| formula | space group | functional | calculated density [g/cm³] | E_compound − E_competing phases [meV atom⁻¹] | atomization energy per atom [eV atom⁻¹] |
|---|---|---|---|---|---|
| La1 N3 W1 | C2/c, no. 15 | r²SCAN | 7.31 | 34 | 6.44 |
| Rb3ScP2 | Ibam | r²SCAN | 2.88 | -42 | 2.97 |